DFT results

| Formula | Space group | Case | Theory | Remark | Result |
|---|---|---|---|---|---|
| free-standing (001) slab of tetragonal (P42/nmc) Hf0.5Zr0.5O2 with 2 cation layers | - | indexed on a 3.6 × 3.6 × 5.2 Å cell, Hf and Zr in alternate planes, bare, held to its symmetry | HSE06 on r2SCAN+rVV10 geometries | not checked against measurements; keeps its phase only while its symmetry is held | specific surface energy (mean of both faces) 1.2 J/m^2; relative energy with the bulk monoclinic (P21/c) phase set to zero 1069.0 meV per cation; unsigned vacuum potential jump ΔV_vac between opposite faces 0.00 eV |
| unsupported (101) thin film of I41/amd anatase TiO2 with a thickness of 4 metal-atom layers | - | 2×1 cell, with 2 H2O taken up on each face per 39 Å² cell | r2SCAN on r2SCAN+rVV10 geometries | the same calculation in r2SCAN+rVV10 missed its lab check | specific surface energy (mean of both faces, relative to the crystal and free H2O at 0 K) -0.1 J/m^2; ΔE_ads per H2O vs. the bare slab (exothermic if negative) -0.865 eV |
| free-standing (110) slab of tetragonal (P42/nmc) ZrO2 with 8 cation layers | - | indexed on a 3.6 × 3.6 × 5.2 Å cell, with 2 × (O replaced by 2 F) on each face per 26 Å² cell | LDA on r2SCAN+rVV10 geometries | not checked against measurements; it may have no barrier to the lower form; only metastable | specific surface energy (mean of both faces, relative to the crystal and free HF and H2O at 0 K) -1.4 J/m^2; relative energy (references: monoclinic P21/c bulk, free HF and free H2O, 0 K) -232.9 meV per cation; E(products) − E(reactants) per O replaced by 2 F when the clean slab reacts with HF and liberates H2O -2.869 eV; unsigned vacuum potential jump ΔV_vac between opposite faces 0.00 eV |
| a free-standing (011) film of 8 cation layers cut from monoclinic (P21/c) HfO2 | - | with 3 × (O replaced by 2 F) on each face per 37 Å² cell | r2SCAN+rVV10 | not checked against measurements | specific surface energy (mean of both faces, relative to the crystal and free HF and H2O at 0 K) -0.7 J/m^2; relative energy (references: monoclinic P21/c bulk, free HF and free H2O, 0 K) -200.4 meV per cation; E(products) − E(reactants) per O replaced by 2 F when the clean slab reacts with HF and liberates H2O -2.073 eV; unsigned vacuum potential jump ΔV_vac between opposite faces 0.00 eV; ionization potential change ΔI compared with the bare slab (bulk valence band top to vacuum level, both faces averaged) 3.39 eV |
| PdAl | P213 | (110) surface, outer planes as cut: AlPd/Al/Al/AlPd at depths of 0.0/0.7/1.1/1.7 Å | r2SCAN+rVV10//rev-vdW-DF2 | not checked against measurements | specific surface energy (at mid-range chemical potentials) 2.2 J/m^2 |
| tetragonal Pt2Si | I4/mmm | (110) facet, outer planes as cut: Si/Pt2/Si/Pt2 at depths of 0.0/1.4/2.8/4.2 Å, axes: 4.0 × 4.0 × 6.0 Å | rev-vdW-DF2 | not checked against measurements | specific surface energy (at mid-range chemical potentials) 1.9 J/m^2; specific surface energy (Si-poor limit) 2.2 J/m^2; specific surface energy (Si-rich limit) 1.6 J/m^2 |
| Ir | Fm-3m | (401) surface, unreconstructed, vicinal to (100) | RPBE on rescaled PBEsol geometries | not checked against measurements | specific surface energy 2.8 J/m^2 |
| a free-standing (11-20) film of 3 cation layers cut from hexagonal (P-3m1) La2O3 | - | indexed on a 3.9 × 3.9 × 6.1 Å cell, bare | PBEsol on r2SCAN+rVV10 geometries | not checked against measurements | specific surface energy (mean of both faces) 1.1 J/m^2; energy relative to the bulk hexagonal (P-3m1) phase 910.6 meV per cation; unsigned vacuum potential jump ΔV_vac between opposite faces 0.01 eV |
| a free-standing (001) film of 16 cation layers cut from rutile (P42/mnm) GeO2 | - | bare | r2SCAN on r2SCAN+rVV10 geometries | not checked against measurements | specific surface energy (mean of both faces) 2.3 J/m^2; total energy referenced to the bulk rutile structure (space group P42/mnm) 349.1 meV per cation; unsigned vacuum potential jump ΔV_vac between opposite faces 0.00 eV |
| cubic NiAl | Pm-3m | (401) facet, unreconstructed, vicinal to Al-ended (100), second lowest-energy edge termination in PBEsol at midway chemical potentials, whose least coordinated atom is Al with 6 neighbours, with 0.5 more Al atoms per period than the crystal and its terraces would have | LDA on rescaled PBEsol geometries | not checked against measurements; may include a rearrangement that the flat terrace's cell can't make | specific surface energy (chemical potentials midway between the pure elements' limits) 2.4 J/m^2 |
| orthorhombic RhSi | Pnma | (001) facet, outer planes as cut: Si/Si/Rh/Rh at depths of 0.0/0.7/1.7/2.3 Å, axes: 5.6 × 3.1 × 6.4 Å | RPBE//rev-vdW-DF2 | not checked against measurements | specific surface energy (at mid-range chemical potentials) 2.0 J/m^2 |